Task: estimate the EAM (force field) result for Ta3Pd2 (I4/mmm) (-1.5% biaxial strain in the (100) plane).
Answer: ΔE vs. the undeformed cell 3.045 meV atom⁻¹ and average in-plane stress (tensile positive) -1.879 GPa

Q: What does rMS-RPBEl give for Sn3S (Pmm2) (remark: doubtful)?
A: The near-Fermi-level density of states (DOS, window half-width ≈ 0.2 eV) is 0.382 states/eV per atom and the average band velocity magnitude at E_F is 7.551 10⁵ m/s.

Task: estimate the PET-OMat-S (machine-learned potential) result for Cs2TiClBr5 (I4mm, No. 107).
Answer: E_f -1.74 eV/atom

Q: What does PET-OMAD-S (machine-learned potential) give for YVS4 (I41/a, No. 88)?
A: The lowest zone-centre optic mode frequency (negative when imaginary) is 60.62 cm-1.

Task: estimate the r²SCAN result for PbCd2STe2 (Imm2, No. 44).
Answer: CBM effective mass 0.40 m0

Q: What does r²SCAN give for GeSi2 (P6222)?
A: The near-Fermi-level density of states (DOS, window half-width ≈ 0.2 eV) is 0.350 states/eV per atom.

Task: estimate the r²SCAN result for Ti3Pt2NiSi3 (P3m1, No. 156) (+1% uniaxial strain along [11-20]) (remark: doubtful).
Answer: CBM effective mass 2.01 m0

Task: estimate the r²SCAN result for ordered Ti2Al0.5Ga0.5 (Cmmm, No. 65).
Answer: spectral reflectance at 589 nm 57.66 %, n at 589 nm 3.363, k at 589 nm 3.569, n at 193 nm 1.718 and k at 193 nm 2.412

Task: estimate the PBEsol result for ordered Mg0.25Hg0.75S0.5Se0.5 (R3m, No. 160).
Answer: volume per atom 26.5 A^3/atom

Q: What does MACE-MPA-0 (machine-learned potential) give for ordered SrTe0.8Se0.2 (C2/m, No. 12)?
A: The compression modulus is 35 GPa.

Q: What does GW (G0W0 from r²SCAN) give for TlNiAlF6 (P312, No. 149) (+3.6% biaxial strain in the (0001) plane) (remark: doubtful: the step to a band edge, which was taken from another method's bands, may not hold here)?
A: The calculated bandgap is 7.76 eV.

Task: estimate the r²SCAN result for ordered ZnS0.6Se0.4 (R3m, No. 160) (-1.5% uniaxial strain along [0001]).
Answer: average strain perpendicular to the loading direction 0.362 %